[MGGAC] OsB [Immm]: mean density of states in a window of roughly ±0.2 eV centred on EF = 0.212 states/eV per atom, mean carrier speed at the Fermi energy = 8.226 10⁵ m/s
[SCAN+rVV10] CaNiCuSi [#187]: mean density of states in a window of roughly ±0.2 eV centred on EF = 0.433 states/eV per atom
[optB86b-vdW] HfZrZnAg [P4mm]: mean density of states in a window of roughly ±0.2 eV centred on EF = 0.431 states/eV per atom, mean carrier speed at the Fermi energy = 4.606 10⁵ m/s
[HSE06] HfZr3Pd2 [#99]: mean density of states in a window of roughly ±0.2 eV centred on EF = 0.525 states/eV per atom
[HSE06] CaF2-type NiSi2, biaxially strained by -2.25% in the (110) plane, cell otherwise fixed: mean density of states in a window of roughly ±0.2 eV centred on EF = 0.231 states/eV per atom, mean carrier speed at the Fermi energy = 7.188 10⁵ m/s, energy difference ΔE with respect to the unstrained lattice = 14.42 meV per atom, ⟨σ∥⟩ (tension positive) = -8.631 GPa
[HSE06] Fe2NiPd [#65], lattice parameters set to Fe2PtPd values: mean density of states in a window of roughly ±0.2 eV centred on EF = 0.278 states/eV per atom, spin polarization around the Fermi energy = -19.94 %, largest atomic spin magnetic moment = 3.538 μB
[WC] Sc2SeP [#194]: mean density of states in a window of roughly ±0.2 eV centred on EF = 0.457 states/eV per atom
[GAM] TiW2C2 [#71]: mean density of states in a window of roughly ±0.2 eV centred on EF = 0.405 states/eV per atom, orientationally averaged unscreened plasma frequency = 4.811 eV, ρ0λ averaged over transport directions = 11.28 10⁻¹⁶ Ω m²
[WC] La2AsO2 [#139], lattice parameters set to Y2AsO2 values: mean density of states in a window of roughly ±0.2 eV centred on EF = 0.283 states/eV per atom
[PBEsol] Lu2PtAl [#38]: mean density of states in a window of roughly ±0.2 eV centred on EF = 0.848 states/eV per atom, mean carrier speed at the Fermi energy = 2.865 10⁵ m/s, GH = 23.61 GPa, Young's modulus E in the Hill approximation = 65.11 GPa, orientationally averaged unscreened plasma frequency = 3.341 eV, ρ0λ averaged over transport directions = 14.84 10⁻¹⁶ Ω m²
[PBEsol] TiTaGaAl [Pmmm]: mean density of states in a window of roughly ±0.2 eV centred on EF = 0.558 states/eV per atom, mean carrier speed at the Fermi energy = 5.084 10⁵ m/s, GH = 69.35 GPa, Young's modulus E in the Hill approximation = 180.1 GPa, ν (Hill average) = 0.298, longitudinal sound velocity vl (polycrystalline) = 5.291 km/s
[SCAN] HfAlC2 [#123], +2.4% [001] uniaxial strain, lateral dimensions fixed: mean density of states in a window of roughly ±0.2 eV centred on EF = 0.588 states/eV per atom, mean carrier speed at the Fermi energy = 4.535 10⁵ m/s, energy difference ΔE with respect to the unstrained lattice = 6.262 meV per atom, uniaxial stress σ (positive in tension) = 7.647 GPa
[PBEsol] V2Al [Cmcm], at 9 GPa: mean density of states in a window of roughly ±0.2 eV centred on EF = 0.867 states/eV per atom
[rev-vdW-DF2] TiCu2Ga [#123]: mean density of states in a window of roughly ±0.2 eV centred on EF = 1.016 states/eV per atom, mean carrier speed at the Fermi energy = 3.088 10⁵ m/s
[vdW-DF3-opt1] Zr3HfZn4 [P4/mmm]: mean density of states in a window of roughly ±0.2 eV centred on EF = 0.271 states/eV per atom
[HSE06] In4NPAs2 [#160], uniaxial strain ∥ [1-100]: +1%: mean density of states in a window of roughly ±0.2 eV centred on EF = 0.053 states/eV per atom, energy difference ΔE with respect to the unstrained lattice = 0.483 meV per atom, uniaxial stress σ (positive in tension) = 0.684 GPa
[MS1] CaLiIn5 [#123], lattice parameters set to CaZnIn5 values: mean density of states in a window of roughly ±0.2 eV centred on EF = 0.457 states/eV per atom
[PBEsol] Nb5Ag [#65], +3% [100] uniaxial strain, lateral dimensions fixed: mean density of states in a window of roughly ±0.2 eV centred on EF = 0.968 states/eV per atom, energy difference ΔE with respect to the unstrained lattice = 11.39 meV per atom, uniaxial stress σ (positive in tension) = 6.689 GPa
[N12] YPtZnAl2 [#107]: mean density of states in a window of roughly ±0.2 eV centred on EF = 0.499 states/eV per atom
[LDA+SOC] perovskite SrFeO3, biaxially strained by +3% in the (110) plane, cell otherwise fixed: mean density of states in a window of roughly ±0.2 eV centred on EF = 0.252 states/eV per atom, largest atomic spin magnetic moment = 2.772 μB, maximum absolute m_orb over all atomic sites = 0.022 μB; vs observed: unstrained SrFeO3 (cubic perovskite, Pm-3m): ordered moment = 2.7 μB (for Fe, spiral order, near-stoichiometric oxygen)
[rev-vdW-DF2] YNbGa [#129]: mean density of states in a window of roughly ±0.2 eV centred on EF = 0.787 states/eV per atom
[r²SCAN] BaCuZnSn [#160]: mean density of states in a window of roughly ±0.2 eV centred on EF = 0.564 states/eV per atom, mean carrier speed at the Fermi energy = 4.652 10⁵ m/s
[LDA+SOC] Ta2NbIr [#123]: mean density of states in a window of roughly ±0.2 eV centred on EF = 0.695 states/eV per atom, mean carrier speed at the Fermi energy = 4.096 10⁵ m/s
[HSE06] Hf2NbN2 [#160]: mean density of states in a window of roughly ±0.2 eV centred on EF = 0.255 states/eV per atom
[rVV10] Ti2GeN [#166]: mean density of states in a window of roughly ±0.2 eV centred on EF = 0.695 states/eV per atom, mean carrier speed at the Fermi energy = 3.726 10⁵ m/s
[PBEsol] NiAs-type VS [#194]: mean density of states in a window of roughly ±0.2 eV centred on EF = 0.710 states/eV per atom, mean carrier speed at the Fermi energy = 3.792 10⁵ m/s
[HSE06] Be2Nb [P6/mmm]: mean density of states in a window of roughly ±0.2 eV centred on EF = 0.284 states/eV per atom, mean carrier speed at the Fermi energy = 6.152 10⁵ m/s, GH = 145.7 GPa, Young's modulus E in the Hill approximation = 339.8 GPa, stiffness matrix element C11 = 332.5 GPa, stiffness matrix element C12 = 30.78 GPa
[vdW-DF3-opt2] BaZn2GeSi [I4mm]: mean density of states in a window of roughly ±0.2 eV centred on EF = 0.210 states/eV per atom
[r²SCAN] B2 MnPd [Pm-3m], +5.4% shear strain between [110] and [001] (remark: not the ground state): mean density of states in a window of roughly ±0.2 eV centred on EF = 0.507 states/eV per atom, spin polarization around the Fermi energy = -45.62 %, largest atomic spin magnetic moment = 4.222 μB, energy difference ΔE with respect to the unstrained lattice = 10.81 meV per atom, shear component of the stress tensor = 4.254 GPa; vs observed: unstrained MnPd (CuAuI type, P4/mmm): ordered moment = 4.4 μB (for Mn, 298 K, neutron diffraction)
[HISS+SOC] BaReN3 [Cmcm]: mean density of states in a window of roughly ±0.2 eV centred on EF = 0.283 states/eV per atom
[PBEsol] CaNi2Ge2 [#139]: mean density of states in a window of roughly ±0.2 eV centred on EF = 0.618 states/eV per atom, orientationally averaged unscreened plasma frequency = 5.317 eV, basal-plane Drude plasma energy ħω_p = 5.320 eV, Drude plasma energy ħω_p along the c axis = 5.310 eV, ρ0λ averaged over transport directions = 9.527 10⁻¹⁶ Ω m², in-plane ρλ product = 8.819 10⁻¹⁶ Ω m²
[LDA] YNi2B2C [#139]: mean density of states in a window of roughly ±0.2 eV centred on EF = 0.496 states/eV per atom